Relaxed structures from a DFT study of the reaction Ga(CH3)3(g) → Ga(CH3)2* + CH3* (dissociative adsorption; Ga(CH3)2 goes to the As atom and CH3 to the Ga atom) at two bonded surface atoms (bare Ga and bare As) on clean GaAs(111)A-2×2

They can include metastable forms and reference structures, such as a clean host or a free molecule. Learned potentials proposed many of the starting structures, and made any amorphous part.

A slab (As48C3Ga46H18), relaxed in r2SCAN+rVV10 with the first 33 atoms held:
115
Lattice="13.834 0 0 6.917 11.9806 0 0 0 27.5" pbc="T T F"
H 6.917 0 6
H 3.458 1.997 6
H 10.375 1.997 6
H 13.834 3.994 6
H 3.459 5.99 6
H 10.376 5.99 6
H 6.917 7.987 6
H 10.376 9.984 6
H 17.293 9.984 6
As 0 0 7.53
As 6.917 0 7.53
As 3.458 1.997 7.53
As 10.375 1.997 7.53
As 6.917 3.994 7.53
As 13.834 3.994 7.53
As 3.459 5.99 7.53
As 10.376 5.99 7.53
As 6.917 7.987 7.53
As 13.834 7.987 7.53
As 10.376 9.984 7.53
As 17.293 9.984 7.53
Ga 2.306 0 8.345
Ga 9.223 0 8.345
Ga 5.764 1.997 8.345
Ga 12.681 1.997 8.345
Ga 2.306 3.994 8.345
Ga 9.223 3.994 8.345
Ga 5.764 5.99 8.345
Ga 12.681 5.99 8.345
Ga 9.223 7.987 8.345
Ga 16.14 7.987 8.345
Ga 5.764 9.984 8.345
Ga 12.681 9.984 8.345
As 2.358 0.002 10.793
As 9.222 0.001 10.766
As 5.734 1.952 10.793
As 12.654 2.045 10.795
As 2.306 3.996 10.767
As 9.278 3.996 10.795
As 12.653 5.942 10.797
As 5.738 6.038 10.794
As 9.224 7.988 10.766
As 16.194 7.987 10.794
As 5.737 9.936 10.793
As 12.655 10.031 10.793
Ga 11.548 0 11.559
Ga 1.144 1.983 11.565
Ga 8.058 2.016 11.557
Ga 4.63 3.996 11.565
Ga 8.061 5.974 11.565
Ga 14.976 6.007 11.567
Ga 11.549 7.988 11.564
Ga 8.061 10 11.563
Ga 14.979 9.967 11.562
Ga 4.609 0 11.717
Ga 11.528 3.992 11.73
Ga 4.611 7.987 11.721
As 1.162 2.015 14.018
As 8.062 1.985 14.009
As 4.597 3.997 14.019
As 8.08 6.006 14.018
As 14.992 5.976 14.021
As 11.516 7.988 14.015
As 8.078 9.97 14.014
As 14.995 9.998 14.014
As 18.437 11.973 14.012
As 4.604 0 14.132
As 4.611 7.986 14.138
As 11.526 3.992 14.153
Ga 0.008 0.001 14.795
Ga 6.917 4 14.802
Ga 13.836 7.989 14.798
Ga 3.449 2.02 14.925
Ga 10.349 1.961 14.886
Ga 13.86 3.993 14.939
Ga 10.366 6.018 14.932
Ga 17.279 5.97 14.929
Ga 6.941 7.988 14.925
Ga 10.364 9.962 14.925
Ga 17.281 10.003 14.924
Ga 13.849 11.978 14.914
As 0.012 0.002 17.284
As 6.917 4.003 17.297
As 13.84 7.998 17.297
Ga 2.494 0.007 17.442
As 7.219 0.01 17.391
Ga 5.683 1.848 17.44
As 10.244 1.774 17.38
As 3.321 2.256 17.413
As 14.138 4.008 17.423
Ga 12.599 5.845 17.45
As 17.149 5.751 17.416
Ga 5.679 6.153 17.445
As 10.239 6.268 17.41
As 7.217 7.993 17.411
Ga 16.321 8 17.445
As 10.239 9.74 17.413
Ga 5.686 9.834 17.443
Ga 12.602 10.149 17.438
As 17.158 10.248 17.409
Ga 12.618 2.151 17.477
Ga 9.401 4.023 17.481
H 12.368 0.44 20.112
H 12.742 2.18 20.13
H 8.633 3.94 20.101
H 15.962 11.457 20.131
H 10.349 4.417 20.183
Ga 10.152 1.797 20.292
H 7.819 0.705 20.478
C 12.077 1.405 20.53
C 9.609 3.691 20.528
C 8.842 0.391 20.69
H 12.282 1.365 21.606
H 9.504 3.845 21.609
H 8.908 0.154 21.757

A slab (As48C3Ga46H18), relaxed in r2SCAN+rVV10 with the first 33 atoms held:
115
Lattice="13.834 0 0 6.917 11.9806 0 0 0 27.5" pbc="T T F"
H 6.917 0 6
H 3.458 1.997 6
H 10.375 1.997 6
H 13.834 3.994 6
H 3.459 5.99 6
H 10.376 5.99 6
H 6.917 7.987 6
H 10.376 9.984 6
H 17.293 9.984 6
As 0 0 7.53
As 6.917 0 7.53
As 3.458 1.997 7.53
As 10.375 1.997 7.53
As 6.917 3.994 7.53
As 13.834 3.994 7.53
As 3.459 5.99 7.53
As 10.376 5.99 7.53
As 6.917 7.987 7.53
As 13.834 7.987 7.53
As 10.376 9.984 7.53
As 17.293 9.984 7.53
Ga 2.306 0 8.345
Ga 9.223 0 8.345
Ga 5.764 1.997 8.345
Ga 12.681 1.997 8.345
Ga 2.306 3.994 8.345
Ga 9.223 3.994 8.345
Ga 5.764 5.99 8.345
Ga 12.681 5.99 8.345
Ga 9.223 7.987 8.345
Ga 16.14 7.987 8.345
Ga 5.764 9.984 8.345
Ga 12.681 9.984 8.345
As 2.357 0.002 10.793
As 9.222 0.002 10.766
As 5.735 1.952 10.793
As 12.655 2.044 10.795
As 2.307 3.995 10.768
As 9.278 3.996 10.795
As 12.654 5.943 10.796
As 5.737 6.038 10.794
As 9.224 7.987 10.766
As 16.194 7.986 10.794
As 5.737 9.936 10.794
As 12.656 10.032 10.792
Ga 11.548 -0.001 11.56
Ga 1.145 1.983 11.565
Ga 8.058 2.017 11.559
Ga 4.632 3.995 11.569
Ga 8.059 5.974 11.565
Ga 14.977 6.006 11.568
Ga 11.55 7.989 11.561
Ga 8.061 10 11.562
Ga 14.98 9.966 11.561
Ga 4.609 0.001 11.716
Ga 11.529 3.992 11.726
Ga 4.611 7.988 11.723
As 1.164 2.014 14.019
As 8.063 1.984 14.011
As 4.601 3.997 14.023
As 8.078 6.006 14.017
As 14.994 5.974 14.022
As 11.518 7.991 14.01
As 8.078 9.969 14.014
As 14.997 9.996 14.012
As 18.437 11.973 14.014
As 4.604 0.001 14.131
As 11.529 3.995 14.148
As 18.444 7.988 14.141
Ga 0.009 0.001 14.795
Ga 6.921 3.999 14.811
Ga 13.837 7.988 14.797
Ga 3.451 2.02 14.928
Ga 10.354 1.966 14.882
Ga 13.861 3.991 14.94
Ga 3.446 5.97 14.931
Ga 10.365 6.022 14.922
Ga 6.941 7.988 14.927
Ga 10.363 9.962 14.923
Ga 17.279 10.005 14.929
Ga 13.85 11.974 14.912
As 0.011 0.002 17.285
As 6.923 4.001 17.314
As 13.839 7.996 17.296
Ga 2.494 0.006 17.442
As 7.218 0.003 17.386
Ga 5.687 1.843 17.447
As 10.237 1.769 17.38
As 3.324 2.255 17.415
As 14.132 4.004 17.43
As 17.148 5.749 17.418
Ga 12.596 5.846 17.447
Ga 5.679 6.15 17.449
As 10.238 6.271 17.395
As 7.214 7.993 17.413
Ga 16.321 7.999 17.446
As 10.235 9.738 17.41
Ga 5.683 9.836 17.448
Ga 12.598 10.145 17.433
As 17.153 10.248 17.416
Ga 12.612 2.148 17.46
Ga 9.411 4.024 17.459
H 11.389 4.221 19.972
H 18.651 11.793 20.009
H 7.666 1.783 20.207
H 9.653 4.475 20.244
H 8.342 0.148 20.302
H 12.77 1.231 20.263
Ga 10.239 1.9 20.312
C 10.513 3.853 20.511
C 11.829 0.754 20.553
C 8.448 1.172 20.661
H 11.911 0.513 21.618
H 10.698 4.029 21.577
H 8.281 1.173 21.743

A slab (As48C3Ga46H18), relaxed in r2SCAN+rVV10 with the first 33 atoms held:
115
Lattice="13.834 0 0 6.917 11.9806 0 0 0 27.5" pbc="T T F"
H 6.917 0 6
H 3.458 1.997 6
H 10.375 1.997 6
H 13.834 3.994 6
H 3.459 5.99 6
H 10.376 5.99 6
H 6.917 7.987 6
H 10.376 9.984 6
H 17.293 9.984 6
As 0 0 7.53
As 6.917 0 7.53
As 3.458 1.997 7.53
As 10.375 1.997 7.53
As 6.917 3.994 7.53
As 13.834 3.994 7.53
As 3.459 5.99 7.53
As 10.376 5.99 7.53
As 6.917 7.987 7.53
As 13.834 7.987 7.53
As 10.376 9.984 7.53
As 17.293 9.984 7.53
Ga 2.306 0 8.345
Ga 9.223 0 8.345
Ga 5.764 1.997 8.345
Ga 12.681 1.997 8.345
Ga 2.306 3.994 8.345
Ga 9.223 3.994 8.345
Ga 5.764 5.99 8.345
Ga 12.681 5.99 8.345
Ga 9.223 7.987 8.345
Ga 16.14 7.987 8.345
Ga 5.764 9.984 8.345
Ga 12.681 9.984 8.345
As 2.357 0.001 10.793
As 9.222 0.002 10.766
As 5.735 1.951 10.793
As 12.655 2.044 10.795
As 2.307 3.995 10.768
As 9.278 3.996 10.795
As 12.654 5.943 10.796
As 5.737 6.038 10.795
As 9.223 7.987 10.766
As 16.194 7.985 10.794
As 5.737 9.936 10.794
As 12.655 10.032 10.792
Ga 11.549 -0.001 11.56
Ga 1.145 1.982 11.566
Ga 8.058 2.017 11.559
Ga 4.632 3.995 11.568
Ga 8.059 5.974 11.565
Ga 14.977 6.006 11.567
Ga 11.549 7.989 11.561
Ga 8.06 10 11.563
Ga 14.979 9.965 11.56
Ga 4.609 0 11.717
Ga 11.53 3.992 11.726
Ga 4.611 7.987 11.723
As 1.164 2.013 14.019
As 8.062 1.984 14.011
As 4.601 3.996 14.023
As 8.077 6.005 14.018
As 14.994 5.974 14.021
As 11.517 7.99 14.011
As 8.078 9.969 14.015
As 14.996 9.995 14.01
As 18.437 11.973 14.014
As 4.605 0 14.131
As 11.528 3.995 14.147
As 4.61 7.987 14.141
Ga 0.009 0.001 14.797
Ga 6.92 3.999 14.811
Ga 13.836 7.987 14.795
Ga 3.451 2.019 14.928
Ga 10.353 1.966 14.882
Ga 13.861 3.991 14.939
Ga 3.446 5.969 14.93
Ga 10.364 6.02 14.923
Ga 6.941 7.988 14.928
Ga 10.363 9.961 14.923
Ga 17.279 10.004 14.927
Ga 13.849 11.972 14.912
As 0.01 0.003 17.287
As 6.924 4 17.312
As 13.839 7.994 17.294
Ga 2.494 0.005 17.443
As 7.218 0 17.384
Ga 5.688 1.842 17.448
As 10.238 1.769 17.38
As 3.325 2.253 17.416
As 14.132 4.003 17.428
As 17.149 5.747 17.418
Ga 12.595 5.845 17.447
Ga 5.679 6.15 17.45
As 10.237 6.268 17.396
As 7.213 7.994 17.415
Ga 16.321 7.996 17.444
As 10.235 9.737 17.411
Ga 5.68 9.836 17.449
Ga 12.598 10.143 17.433
As 17.15 10.246 17.414
Ga 12.612 2.149 17.456
Ga 9.41 4.023 17.459
H 11.458 4.179 19.958
H 18.565 11.768 19.963
H 7.646 1.893 20.137
H 8.247 0.236 20.323
H 12.719 1.154 20.332
Ga 10.217 1.908 20.314
H 9.738 4.504 20.256
C 10.575 3.848 20.511
C 11.754 0.694 20.562
C 8.388 1.269 20.641
H 11.785 0.391 21.614
H 10.784 4.016 21.575
H 8.189 1.327 21.716
